formula	case	theory	remark	result
clean monoclinic ZrO2(001)	ordered monolayer of the sulfonic acid C10H5F17O3S (R-SO3H → RSO3* + H*, R = 1H,1H,2H,2H-perfluorodecyl, H* on a surface anion), molecules packed at 3.73 per nm², 1 to a cell	rev-vdW-DF2	this kind of calculation missed its lab check; such changes were mostly too negative; the surface may rebuild to a lower form	ΔWF upon coating (vacuum-level offset, band bending not included) 0.77 eV
bare Cu(100)	ordered monolayer of the alcohol C12H26O (R-OH → RO* + ½ H2, R = dodecyl), 3.94 molecules per nm², 1 per cell	BEEF-vdW on rev-vdW-DF2 geometries	this kind of calculation missed its lab check; such changes were mostly too negative	change in work function after coating (Δφ) -0.50 eV
bare (111)-oriented gold surface	ordered monolayer of C6H6O (R-OH → RO* + ½ H2, R = phenyl), molecules packed at 4.58 per nm², 2 to a cell	rev-vdW-DF2	this kind of calculation missed its lab check; such changes were mostly too negative; without the herringbone reconstruction	change in work function after coating (Δφ) -0.66 eV